Simulation summary

r2SCAN predicts that InZnRhSr in #160 has a density of states at the Fermi level of 0.75 per eV per atom.
r2SCAN predicts that Pd₃LaSi₂ in #12 has a density of states at the Fermi level of 0.44 per eV per atom.